Calculated properties

Calculations on 4H-SiC:Al ([Al] = 10^18.7 cm⁻³, growth temperature 2200 °C, anion share 1) with VASP (PBEsol with hybrid band edges) yield a common logarithm of the number of holes per cubic centimeter of 16.38, an acceptor binding energy of 0.354 eV, a log10(compensating charge concentration [cm^-3]) of 15.28 and a supersaturation Δμ of -1.33 eV.
With our DFT code (PBE), we obtain for the TiN-gated stack (high-k: 2.65 nm HfO2, IL: 0.4 nm SiO2) incorporating 2 N (O plane) and 4 Ir (contact plane) a transistor threshold voltage V_TH of 0.417 V, a log10(J_G) of -6.67 A/cm², a channel sheet carrier density of 4.61 10¹²/cm², a WF_eff of 4.62 eV and a work of separation W_sep of 4.05 J m-2.
Calculations on K3VO4 (potassium orthovanadate) (Pnma) with hybrid DFT (HSE06) yield a computed electronic band gap of 5.7 eV.
Calculations on Si, doped with 10^19.5 cm⁻³ Ga, grown at 1100 °C with our DFT code (r2SCAN) yield a common logarithm of the number of holes per cubic centimeter of 19.50 and a supersaturation Δμ of -0.399 eV.
With DFT (r2SCAN), we obtain for Ca2Li4MgN6Si2 (C2/m) a total magnetic moment per atom of 0.0 μB/atom.
Calculations on GeTeZr (P4/nmm) (non-spin-polarized) with r2SCAN+rVV10 yield a mass per unit volume of 7.07 g/cc, an E_coh of 5.10 eV/atom and a Fermi-level density of states of 0.177 per eV per atom. Experimentally, GeTeZr (tetragonal, P4/nmm) has a density of 7.66 g/cm³ (X-ray density).
Calculations on Al6Ga30N36 containing mercury as an impurity with VASP (HSE06 on PBE+U geometries) yield an energy barrier for hole capture of 0.695 eV and a radiative electron capture coefficient of 0.335 10⁻¹³ cm³/s.
Calculations on LaNi2 (P6/mmm) with DFT (PBE) yield a total magnetic moment per atom of 0.1 μB/atom.
Calculations on the (100) surface of AcPt2Pb2 (P21/m) with DFT (r2SCAN) yield a work function Φ of 3.7 eV.
Calculations on AlK2NaP2 (Ibam) with DFT (r2SCAN) yield an atomic volume of 25 Å³ per atom.
Calculations on half-Heusler yttrium platinum antimonide with r2SCANh yield a total magnetic moment per atom of 0.0 μB/atom.
Calculations on KLiCdO2 (C2/m) with DFT (r2SCAN) yield an ε_∞ (r2SCAN) of 3.54.
With hybrid DFT (HSE06), we obtain for In2K4O3 (C2/m) a computed lowest direct bandgap of 1.19 eV.
Calculations on CsNa2PO4 (Cmcm) with hybrid DFT (HSE06) yield a computed lowest direct bandgap of 5.55 eV.
With DFT (r2SCAN), we obtain for CaTaAs2F13 (P1) a mass per unit volume of 3.65 g/cc, a formation energy ΔE_cp relative to the most competing phases of 60 meV per atom and an E_coh of 4.62 eV/atom.
With r2SCAN+rVV10, we obtain for CuKS4Y2 (130) (Cmcm) (same facet, different termination) (remark: may be polar) a surface energy of 0.9 J m-2.